First-principles data

With HSE06, we obtain for neutral antisite nickel on the iron sublattice in NiFeSr2O6 in Fm-3m (40 atoms per supercell) (remark: doubtful) a total spin moment per cell of 12 μB. With rVV10, we obtain for a phosphorus-for-sulfur substitution (site 2 of 5) in Pt2Sn2S5Se3 in Pm (site fraction 1/10) a total spin moment per cell of 0.921 μB and a maximum site-projected spin moment of 0.229 μB. With LDA, we obtain for a neutral hafnium vacancy (site 2 of 2) in ZrHf4Se10 in C2/m (45 atoms per supercell) (remark: doubtful: the moment doesn't fit the electron count, so bands are partly filled on this k-mesh) a total spin moment per cell of 0.617 μB and a maximum site-projected spin moment of 0.118 μB. With PBEsol, we obtain for a germanium-for-bismuth substitution in bismuth indate in R3c (site fraction 1/8) a total spin moment per cell of 1 μB and a maximum site-projected spin moment of 0.189 μB. With r2SCAN+D3(BJ), we obtain for a vanadium-for-molybdenum substitution in MoRb2O2S2 in C2/c (site fraction 1/4) a total spin moment per cell of 1 μB and a maximum site-projected spin moment of 0.334 μB. Calculations on a phosphorus-for-oxygen substitution in H4CdCN2OCl2 in P-1 (site fraction 1/4) with r2SCAN+D3(BJ) yield a total spin moment per cell of 1 μB and a maximum site-projected spin moment of 0.371 μB. Calculations on a silicon-for-phosphorus substitution in iron(II) pyrophosphate in C2/m (site fraction 1/6) with HSE06 yield a total spin moment per cell of 25 μB and a maximum site-projected spin moment of 3.960 μB. With rSCAN, we obtain for Fe substituting for Pb in beta-PbO2 in P42/mnm (1 in 8) (remark: doubtful: the moment doesn't fit the electron count, so bands are partly filled on this k-mesh) a total spin moment per cell of 2.741 μB and a maximum site-projected spin moment of 2.560 μB. With BLYP, we obtain for neutral interstitial lithium in GaRuF6 in R-3 (32 atoms per supercell) a total spin moment per cell of 3 μB and a maximum site-projected spin moment of 0.641 μB. With r2SCAN, we obtain for neutral antisite germanium on the strontium sublattice in MnSr2Ge2O7 melilite (48 atoms per supercell) a total spin moment per cell of 20 μB and a maximum site-projected spin moment of 4.168 μB. Calculations on neutral antisite strontium on the barium sublattice in ReSrBa2O6 in R-3 (30 atoms per supercell) with r2SCAN+rVV10 yield a total spin moment per cell of 3 μB and a maximum site-projected spin moment of 0.538 μB. Calculations on a neutral Na vacancy in Na2Pd3O4 in Immm (36-atom cell) with OFR2 (remark: doubtful) yield a total spin moment per cell of 0.294 μB and a maximum site-projected spin moment of 0.045 μB. With vdW-DF2, we obtain for a neutral silicon vacancy (site 2 of 2) in BeMgSi2As4 in I-4 (64 atoms per supercell) (remark: doubtful) a total spin moment per cell of 0.151 μB and a maximum site-projected spin moment of 0.014 μB. Calculations on Co substituting for Ga in rock-salt GaN in Fm-3m (25% Co) with r2SCAN-L (remark: doubtful: the moment doesn't fit the electron count, so bands are partly filled on this k-mesh) yield a total spin moment per cell of 0.768 μB and a maximum site-projected spin moment of 0.881 μB. Calculations on a cobalt-for-iron substitution in NiPtFe2N in P4/mmm (site fraction 1/12) with HSE06 yield a total spin moment per cell of 38.72 μB and a maximum site-projected spin moment of 3.281 μB. With r2SCAN, we obtain for neutral interstitial hydrogen in AuCa2O2Br in R-3m (24 atoms per supercell) (remark: doubtful) a total spin moment per cell of 0.333 μB and a maximum site-projected spin moment of 0.060 μB. With PBEsol, we obtain for an antimony-for-tin substitution in SnCaP2O8 in C2/m (site fraction 1/4) a total spin moment per cell of 1 μB and a maximum site-projected spin moment of 0.208 μB. Calculations on a manganese-for-copper substitution in delafossite CuYO2 in R-3m (site fraction 1/7) with PBEsol+SOC yield a total spin moment per cell of 3.999 μB, a maximum site-projected spin moment of 3.802 μB and a max. abs. orbital moment on a single atom of 0.001 μB. Calculations on an iridium-for-zinc substitution in hexagonal zinc(II) sulfide (site fraction 1/18) with r2SCAN+D3(BJ)-ATM yield a total spin moment per cell of 3 μB and a maximum site-projected spin moment of 1.534 μB. Calculations on a neutral sulfur vacancy (next to 2 Mo and 1 Nb) in VMoNb2S8 in Pmm2 (24 atoms per supercell) with HSEsol yield a total spin moment per cell of 4.22 μB and a maximum site-projected spin moment of 1.401 μB. With LDA, we obtain for neutral interstitial hydrogen in Zn3STe2 in P63mc (36 atoms per supercell) (remark: doubtful: the moment doesn't fit the electron count, so bands are partly filled on this k-mesh) a total spin moment per cell of 0.875 μB and a maximum site-projected spin moment of 0.238 μB. With MS0, we obtain for P substituting for Se (site 1 of 4) in HfSn3Se8 in P-1 (1 in 16) (remark: doubtful: the moment doesn't fit the electron count, so bands are partly filled on this k-mesh) a total spin moment per cell of 0.777 μB and a maximum site-projected spin moment of 0.216 μB. With HSE06, we obtain for a neutral O vacancy (3-fold site) in TbC3O6H3 in R3m (26-atom cell) a total spin moment per cell of 12 μB and a maximum site-projected spin moment of 5.939 μB. Calculations on an aluminum-for-silicon substitution in copper(II) metasilicate in Pmma (25% Al-doped) with rVV10 (remark: not the ground state) yield a total spin moment per cell of 3 μB and a maximum site-projected spin moment of 0.502 μB.